BLYP gives the (111) face of NaTl-type LiCd (15.3 Å film) a calculated bandgap of 0.00 eV.